According to r2SCAN, the Co_Al + N_i defect complex in Al [Fm-3m] (supercell: 108 sites, separation: 1.96 Å, shared host neighbors: none, Al neighbors of N: 3) has a change in the relaxation volume on pairing of 1.0 Å³, a largest displacement of a host atom of 0.08 Å, a Bader charge of Co of -1.55 e, a shortest Co-Al distance of 2.51 Å, a displacement of Co off the lattice site of 0.33 Å and a Bader charge of N of -2.18 e.
According to r2SCAN, the F-O pair (both atoms off-center substitutionals on Ni sites) in AlNi [Pm-3m] (CsCl prototype, supercell of 108 sites, d = 2.57 Å, d_site = 2.86 Å, no host neighbours in common, F next to 4 Al, O next to 4 Al and 1 Ni) has a change in the relaxation volume on pairing of -2.6 Å³, a largest displacement of a host atom of 0.28 Å, a Bader charge of F of -1.04 e, a shortest F-Al distance of 2.00 Å, a displacement of F off the lattice site of 1.45 Å and a Bader charge of O of -1.70 e.
According to r2SCAN, the Mo-H pair (Mo on Ru's site and interstitial H) in Ru [P63/mmc] (96-site supercell, 1.99 Å apart, sharing 4 host neighbours, H beside 5 Ru) has a change in the relaxation volume on pairing of -0.1 Å³, a largest displacement of a host atom of 0.05 Å, a Bader charge of Mo of 0.84 e, a shortest Mo-Ru distance of 2.61 Å, a displacement of Mo off the lattice site of 0.05 Å and a Bader charge of H of -0.24 e.
According to r2SCAN, a pair of carbon interstitials in AlRu [Pm-3m] (CsCl-type structure, 108-site supercell, separation 3.64 Å, 1 shared host neighbour, each C with 2 Al and 4 Ru neighbours) has a change in the relaxation volume on pairing of 0.0 Å³, a largest displacement of a host atom of 0.44 Å, a Bader charge of C of -1.54 e and a shortest C-Al distance of 1.92 Å.
According to r2SCAN, the F_Mo–N_i pair (with F off-center) in Mo [Im-3m] (supercell of 108 sites, d(F–N) = 2.66 Å, no host neighbors in common, CN(F–Mo) = 4, CN(N–Mo) = 5) has a change in the relaxation volume on pairing of 0.5 Å³, a largest displacement of a host atom of 0.38 Å, a Bader charge of F of -0.78 e, a shortest F-Mo distance of 2.20 Å, a displacement of F off the lattice site of 1.07 Å and a Bader charge of N of -1.42 e.
According to r2SCAN, the pair formed by an off-center O_Ni substitutional defect and an interstitial H atom in NiSi [Pnma] (MnP-type, 96 sites, 2.53 Å separation, no host atom shared as a neighbour, H surrounded by 1 Si and 2 Ni, O by 3 Si) has a change in the relaxation volume on pairing of -1.0 Å³, a largest displacement of a host atom of 0.29 Å, a Bader charge of H of -0.42 e, a shortest H-Si distance of 1.70 Å, a Bader charge of O of -1.73 e and a shortest O-Si distance of 1.74 Å.
According to r2SCAN, a pair of substitutional Co and Cl atoms on the Cu sublattice of Cu [Fm-3m] (separated by 2.37 Å, their lattice sites by 2.53 Å, 4 host atoms adjacent to both, 108-site supercell) has a change in the relaxation volume on pairing of -0.3 Å³, a largest displacement of a host atom of 0.11 Å, a Bader charge of Co of 0.25 e, a shortest Co-Cu distance of 2.51 Å, a displacement of Co off the lattice site of 0.05 Å and a Bader charge of Cl of -0.62 e.
At the r2SCAN level, the Cl-O pair (Cl off-centre on a vacant Ir site and O off-centre on a vacant Ir site) in Ir [Fm-3m] (108-site supercell, 3.04 Å apart, on lattice sites 3.85 Å apart, sharing no host neighbours, Cl beside 3 Ir, O beside 3 Ir) shows a change in the relaxation volume on pairing of 0.6 Å³, a largest displacement of a host atom of 0.13 Å, a Bader charge of Cl of -0.31 e, a shortest Cl-Ir distance of 2.31 Å, a displacement of Cl off the lattice site of 0.65 Å and a Bader charge of O of -0.80 e.